4H-SiC, B-Cl pair (B$_{C}$–Cl$_{C}$), 4H polytype, charge +1, spin 1/2, on the hexagonal site of C and the quasi-cubic site of C, about Cs symmetry, nucleus: C with 4 Si at 1.88 Å, 4.36 Å from the atom with the most spin
functional: HSE
smallest-magnitude principal component of the carbon-13 HFC tensor: 18.1 MHz
¹³C hyperfine principal value A$_2$ (intermediate in magnitude): 18.2 MHz
¹³C hyperfine tensor eigenvalue with the largest absolute value: 23.4 MHz
core polarisation term of the ¹³C isotropic HFCC: -1.44 MHz

single In atom on free-standing graphene with a V_C monovacancy, 2% biaxial tensile strain
functional: HSE06+rVV10 on r2SCAN+rVV10 geometries
remark: the same calculation in r2SCAN+rVV10 missed its lab check
E$_{sheet}$ + E$_{free}$ atom − E$_{sheet}$+atom at the most stable site: 3.04 eV
energy at the penetration transition state, referenced to the free atom: -0.60 eV
energy of the most strongly bound site measured from the adatom state on the pristine sheet: -1.91 eV
energy at the through-sheet saddle point with respect to an adatom on the defect-free sheet: 0.52 eV

NbSi$_2$ [P6$_2$22, No. 180], vacancy-assisted Sn migration, Si-site substitutional–vacancy pair, vacancy also on the Si site
functional: r²SCAN
remark: this method missed its lab check
Q at fixed vacancy concentration: 0.60 eV

a-Ga-Zn-O (cation ratio Ga:Zn = 2:1), O atom (bonded to 1 Ga and 2 Zn; 2.94 Å from the defect) at an O vacancy holding one H (charge +1; as H on metal; the missing O was bonded to 2 Ga and 1 Zn; nearest metals Ga at 1.6 Å, Zn at 1.9 Å, Ga at 2.1 Å, Zn at 3.4 Å and Zn at 3.7 Å)
functional: r²SCAN
remark: such values missed their lab check; a learned potential made the glass
C_Q(¹⁷O): -5.21 MHz
quadrupolar asymmetry: 0.89